gas-phase protolysis Ru(CH3)Cp(CO)2 + CH3OH → Ru(CH3O)Cp(CO)2 + CH4
functional: ωB97X-D3(BJ)
ΔS_TS (298 K, 1 bar, singlet, step 1 of 2, vs. separated reactants): -167.0 J/(mol K)
ΔZPE‡ relative to separated reactants (singlet path, step 1 of 2): -8.7 kJ/mol